First-principles data

optPBE-vdW run on Sr₄RuFe₃O₁₂ in #123 (remark: doubtful: the cells may be in different spin or electronic states, so their differences needn't come from the stated change) finished: density of states within about 0.4 eV of the Fermi energy = 0.478 states/eV per atom, degree of spin polarisation around E_F = 18.24 %
DFT-r2SCAN run on SrCaAg₂As₂(112̄0) surface in #164, 4.5-Å-thick slab finished: surface energy = 0.81 J m-2
r²SCAN+rVV10 run on cupric molybdate (CuMoO₄) in #63 (remark: doubtful) finished: electron band mass = 3.92 m₀
v2-sregTM run on TiIrO₄(110) surface in #109, 9.3-Å-thick slab finished: conduction band minimum below the vacuum level = 6.53 eV
r²SCAN+SOC run on CaAgZn4 in F-43m finished: density of states within about 0.4 eV of the Fermi energy = 0.379 states/eV per atom
DFT-HSE06 run on RuPtNi₂(100) surface in #119, 7.3-Å-thick slab finished: computed energy band gap = 0.00 eV
DFT-PBEsol run on ZnAl in #123, Cd_Zn, 1/16 substitution finished: density of states within about 0.4 eV of the Fermi energy = 0.327 states/eV per atom
PET-OMAD-S (machine-learned potential) run on TiPd2Au4 in C2/m finished: average volume per atom = 15.9 Å3/atom
PBEsol+SOC run on monoclinic indium orthotantalate finished: computed largest gap near E_F = 3.581 eV, computed energy of the lowest unoccupied state relative to the highest occupied state = 3.581 eV
DFT-PBEsol run on Hg3Zn5S6Se2 in P3m1, neutral Se vacancy (site 1 of 2), 48-atom cell, from the pure elements finished: E_form = 0.54 eV
DFT-HSE06 run on Cs₂TaBr₆ in #164 finished: computed energy band gap = 0.00 eV
HSE06+D3(BJ) run on Pt₃TiTeSe₇ in #8, nanosheet, 1L nanosheet finished: computed energy band gap = 1.02 eV